According to vdW-DF-C09, Li4Ag4Se3S (Cm) has an alloy formation enthalpy from the Pmn21 parent compounds LiAgS and LiAgSe of 0.745 meV per atom.